Computed values

- elementary step SiH2I2* → SiH2I* + I* on tetragonal MoSi2(112) (Si termination) with PF3 pre-adsorbed at 4.0 per nm², 1.24 nm² of surface per periodic cell: optB88-vdW//rev-vdW-DF2 (remark: the same calculation in rev-vdW-DF2 missed its lab check on clean surfaces' barriers; the layer has a lower arrangement that the search missed; the surface itself rearranges; counts from the reactant's rearranged layer; the top may be too high, as its layer is in a higher form than the reactant's; the search may have missed a lower arrangement of the layer; only an estimate, as no saddle converged; it binds differently on the clean surface) transition-state energy relative to that on the clean surface, both referenced to the gas phase 0.20 eV
- the reaction Si2H6* → 2 SiH3* on Si-terminated tetragonal WSi2(112) precovered with 12.9 O per nm², 1.24 nm² cell: rev-vdW-DF2 (remark: this method missed its lab check on clean surfaces' barriers; the surface itself rearranges; may include a further rebuilding of the surface; only an estimate, as no saddle converged; it binds differently on the clean surface) transition-state energy relative to that on the clean surface, both referenced to the gas phase 2.28 eV
- dissociation of adsorbed CH3CH(CH3)OH into CH3CH(CH3)O* and H* on Ru(0001) carrying 0.6 p-cymene per nm², 1.59 nm² cell, cymene: p-cymene: rev-vdW-DF2 (remark: this method missed its lab check on clean surfaces' barriers; the clean surface's cell may differ in width) transition-state energy relative to that on the clean surface, both referenced to the gas phase 0.02 eV
- the reaction (CH3)2NNH2* → CH3N(CH2)NH2* + H* on Mo(110) precovered with 5.3 Br per nm², 1.12 nm² cell: RPBE//rev-vdW-DF2 transition-state energy relative to that on the clean surface, both referenced to the gas phase 0.97 eV
- surface reaction CH3OH(ads) → CH3O(ads) + H(ads) on Cp-covered Ir(111) (1.9 Cp nm⁻²), 1.61 nm² of surface per periodic cell: RPBE//rev-vdW-DF2 (remark: the layer has a lower arrangement that the search missed; it binds differently on the clean surface; the clean surface's cell may differ in width) transition-state energy relative to that on the clean surface, both referenced to the gas phase 0.15 eV
- reaction Ti(N(CH3)2)2Cl2* → Ti(CH3NCH2)(N(CH3)2)Cl2* + H* on Si-terminated C54-TiSi2(111) precovered with 3.7 N(CH3)2 per nm², 1.36 nm² of surface per periodic cell: RPBE//rev-vdW-DF2 (remark: it binds differently on the clean surface) transition-state energy relative to that on the clean surface, both referenced to the gas phase 0.58 eV
- reaction Si2Cl6* → 2 SiCl3* on Si-terminated CoSi2(111) precovered with 1.3 iPr-amd per nm², 1.49 nm² cell, iPr-amd: N,N'-diisopropylacetamidinate: rev-vdW-DF2 (remark: this method missed its lab check on clean surfaces' barriers; only an estimate, as no saddle converged; the clean surface's cell may differ in width; the clean surface's value is doubtful; it binds differently on the clean surface) transition-state energy relative to that on the clean surface, both referenced to the gas phase 0.36 eV